crystal	space group	system	method	remark	calculated Eg [eV]
GdRu2	Fd-3m	-	HSE06 hybrid DFT	not the ground state	0.00
CdInAlSe₃Te	P1, No. 1	+1.2% uniaxial strain along [100]	HISS	-	2.47
CrCo₃	Pm-3m, No. 221	-	r2SCAN-L	-	0.00
Zr₂MnFeRu₄	I4/mmm, No. 139	-	HSE06 hybrid DFT	-	0.00
ordered Cs₁.₅Li₁.₅Bi	R-3m, No. 166	-	HSE06 hybrid DFT	-	1.17
YGa₂AlN₄	Pmm2, No. 25	-	HSE06 hybrid DFT	-	2.77
ScAlN2	P3m1	-2.4% biaxial strain in the (0001) plane, other dimensions held	HSE06 hybrid DFT	-	4.17
Rb2HgGeSe4	I-42m	-1% biaxial strain in the (100) plane	M06-SX	-	2.77
ZrGeO4	I41/amd	-	r2SCAN meta-GGA	-	5.01
Ba₂S₃	P-1, No. 2	-	HSE06 hybrid DFT	-	2.65
HgI2Cl	P1	-	HSE06+D3	-	2.92
Cd₄Hg₂Se₄TeS	Cm, No. 8	-	DFT (PBEsol)	-	0.00
MgWSe₄	C2/c, No. 15	-	HSE06 hybrid DFT	-	0.59
In₃Al₂N₃P₂	R3m, No. 160	-	HSE06 hybrid DFT	-	0.00
In₄P₂BiSb	P-4m2, No. 115	-	HISS	-	0.24
BaMg₃La₂	P4/mmm, No. 123	-	HISS	-	0.00